Computed values

1. amorphous SiO2 with 4.1 Si-CH3 per nm², reaction RuO4 → RuO4 (which only trades O with the surface, and is left with no bond to it), 1.45 nm² cell, gas at 10 Pa: transition-state theory on rev-vdW-DF2//r²SCAN+rVV10 (remark: this method missed its lab check on sticking probabilities; a lower path may exist; a lower, reacted state exists; may include the release of crowding strain; one patch of a glass that a learned potential made; the saddle may be that of another motion; the slab may have a lower form; with estimated vibrations) log10 k<sub>fwd</sub> (k<sub>fwd</sub> in s⁻¹, adsorbed reactant) at 250 °C -11.2
2. bare Ru(0001) slab, reaction APTES → Si(OEt)2(C3H8N)* + OEt* (APTES = (3-aminopropyl)triethoxysilane), in-plane cell area 1.01 nm², pressure of the gas 10 Pa: transition-state theory on optB88-vdW//r²SCAN+rVV10 (remark: r2SCAN+rVV10 missed its lab check on sticking probabilities; crowded by its periodic images) log10 k<sub>fwd</sub> (k<sub>fwd</sub> in s⁻¹, adsorbed reactant) at 250 °C 9.5